[HSE06] amorphous AlN, Cl on N's site (remark: this method failed its lab check in oxides; a learned potential made the glass; the carrier often lies away from the defect): σ[ε(+1/0)] over sites, level referenced to the VBM = 0.42 eV